First-principles data

[revTPSS] rock-salt HfC [Fm-3m]: mean density of states in a window of roughly ±0.2 eV centred on EF = 0.141 states/eV per atom
[DFT (PBEsol)] tetragonal Zr4MgSn [I422, tetragonal], on the lattice of Zr4AlSn: mean density of states in a window of roughly ±0.2 eV centred on EF = 0.984 states/eV per atom, intraband plasma frequency ωp (isotropic average) = 2.621 eV, ab-plane unscreened plasma frequency = 2.327 eV, c-axis Drude plasma frequency = 3.126 eV, orientationally averaged ρλ figure of merit = 19.28 10⁻¹⁶ Ω m², basal-plane ρλ = 24.09 10⁻¹⁶ Ω m²
[SOGGA11] trigonal Nb2W3C2N3 [P3m1, trigonal]: mean density of states in a window of roughly ±0.2 eV centred on EF = 0.197 states/eV per atom
[DFT-LDA] hexagonal V3Mo3Ge2Si [P-62m, hexagonal], on the lattice of Ti3Mo3Ge2Si: mean density of states in a window of roughly ±0.2 eV centred on EF = 0.615 states/eV per atom
[r2SCAN meta-GGA] orthorhombic CuAl7 [Cmmm, orthorhombic]: mean density of states in a window of roughly ±0.2 eV centred on EF = 0.321 states/eV per atom
[HSE12s+SOC] HfZrN [Pmn21]: mean density of states in a window of roughly ±0.2 eV centred on EF = 0.335 states/eV per atom
[DFT-LDA] orthorhombic In2Al2N3As [Pmm2, orthorhombic], on the lattice of Ga2Al2N3As: mean density of states in a window of roughly ±0.2 eV centred on EF = 0.097 states/eV per atom
[optB86b-vdW] monoclinic MgAgSe2O6 [C2/m, monoclinic], +1.2% uniaxial strain along [100]: mean density of states in a window of roughly ±0.2 eV centred on EF = 0.245 states/eV per atom
[PBEsol+SOC] ScGe2 [Cmcm], +1.2% uniaxial strain along [001]: mean density of states in a window of roughly ±0.2 eV centred on EF = 0.406 states/eV per atom
[DFT (PBEsol)] ZrZnIn [P63/mmc]: mean density of states in a window of roughly ±0.2 eV centred on EF = 0.832 states/eV per atom, intraband plasma frequency ωp (isotropic average) = 3.607 eV, c-axis Drude plasma frequency = 4.106 eV, orientationally averaged ρλ figure of merit = 14.38 10⁻¹⁶ Ω m², basal-plane ρλ = 16.33 10⁻¹⁶ Ω m², ρ0λ along c = 11.61 10⁻¹⁶ Ω m²
[r2SCAN meta-GGA] Sc6SiGeC2 [Fm-3m]: mean density of states in a window of roughly ±0.2 eV centred on EF = 0.452 states/eV per atom
[DFT-LDA] tetragonal TaPt [P4/nmm, tetragonal]: mean density of states in a window of roughly ±0.2 eV centred on EF = 0.479 states/eV per atom, average Fermi velocity = 5.511 10⁵ m/s
[DFT (PBEsol)] tetragonal VNi6Bi [P4/mmm, tetragonal], -3% biaxial strain in the (001) plane: mean density of states in a window of roughly ±0.2 eV centred on EF = 0.779 states/eV per atom, strain energy per atom = 18.95 meV per atom, mean in-plane stress (negative in compression) = -9.168 GPa
[BEEF-vdW] LaCuSb [P-6m2]: mean density of states in a window of roughly ±0.2 eV centred on EF = 0.869 states/eV per atom, average Fermi velocity = 2.859 10⁵ m/s, intraband plasma frequency ωp (isotropic average) = 3.085 eV, ab-plane unscreened plasma frequency = 3.233 eV, c-axis Drude plasma frequency = 2.766 eV, orientationally averaged ρλ figure of merit = 17.78 10⁻¹⁶ Ω m²
[OFR2] hexagonal TaNiGe [P-6m2, hexagonal]: mean density of states in a window of roughly ±0.2 eV centred on EF = 0.641 states/eV per atom, average Fermi velocity = 2.274 10⁵ m/s
[DFT-LDA] tetragonal TiTa3 [P4/nmm, tetragonal], on the lattice of TiV3: mean density of states in a window of roughly ±0.2 eV centred on EF = 1.265 states/eV per atom
[HSE12s] orthorhombic BaSrMg [Imma, orthorhombic], on the lattice of BaCaMg: mean density of states in a window of roughly ±0.2 eV centred on EF = 1.208 states/eV per atom
[r2SCAN+rVV10] orthorhombic Ba2CuO3 [Immm, orthorhombic], +0.5% uniaxial strain along [001]: mean density of states in a window of roughly ±0.2 eV centred on EF = 0.114 states/eV per atom, strain energy per atom = 0.170 meV per atom, uniaxial normal stress (compression negative) = 0.658 GPa
[DFT-LDA] hexagonal Ti3Pb [P63/mmc, hexagonal]: mean density of states in a window of roughly ±0.2 eV centred on EF = 1.128 states/eV per atom
[r2SCAN meta-GGA] RhCu5 [P4/mmm]: mean density of states in a window of roughly ±0.2 eV centred on EF = 0.637 states/eV per atom
[HSEsol] tetragonal V3S2 [I4/mmm, tetragonal]: mean density of states in a window of roughly ±0.2 eV centred on EF = 0.620 states/eV per atom
[HSE06 hybrid DFT] hexagonal La2Pd2GeAs [P-6m2, hexagonal]: mean density of states in a window of roughly ±0.2 eV centred on EF = 0.421 states/eV per atom
[LDA+SOC] rhombohedral SrPdCu2 [R-3m, rhombohedral] (remark: doubtful): mean density of states in a window of roughly ±0.2 eV centred on EF = 0.384 states/eV per atom
[HSE06 hybrid DFT] tetragonal Ni2Au [I4/mmm, tetragonal] (remark: doubtful: it relaxed to a cell whose proportions differ from the given one's by over 8%): mean density of states in a window of roughly ±0.2 eV centred on EF = 0.407 states/eV per atom, degree of spin polarisation around EF = -55.51 %, highest spin magnetic moment among all atomic sites = 0.992 μ_B
[r2SCAN+SOC] Hf2RuN3 [Immm]: mean density of states in a window of roughly ±0.2 eV centred on EF = 0.228 states/eV per atom
[TPSS] AuSn2 [Pnnm]: mean density of states in a window of roughly ±0.2 eV centred on EF = 0.374 states/eV per atom
[BLYP] tetragonal SrCa2Cd [P4mm, tetragonal]: mean density of states in a window of roughly ±0.2 eV centred on EF = 0.923 states/eV per atom, intraband plasma frequency ωp (isotropic average) = 3.473 eV, ab-plane unscreened plasma frequency = 3.488 eV, c-axis Drude plasma frequency = 3.442 eV, orientationally averaged ρλ figure of merit = 19.53 10⁻¹⁶ Ω m², basal-plane ρλ = 20.06 10⁻¹⁶ Ω m²
[HSE06 hybrid DFT] W3Ta [Pm-3n]: mean density of states in a window of roughly ±0.2 eV centred on EF = 0.540 states/eV per atom
[DFT-LDA] trigonal Pd2In3 [P-3m1, trigonal], +2.4% uniaxial strain along [0001]: mean density of states in a window of roughly ±0.2 eV centred on EF = 0.303 states/eV per atom
[rSCAN] orthorhombic TiVGe [Pmm2, orthorhombic]: mean density of states in a window of roughly ±0.2 eV centred on EF = 0.675 states/eV per atom
[HSE06 hybrid DFT] tetragonal RuRh2 [I4/mmm, tetragonal]: mean density of states in a window of roughly ±0.2 eV centred on EF = 0.721 states/eV per atom, average Fermi velocity = 7.111 10⁵ m/s
[MS2] V2PtC [R3m]: mean density of states in a window of roughly ±0.2 eV centred on EF = 0.702 states/eV per atom, average Fermi velocity = 2.996 10⁵ m/s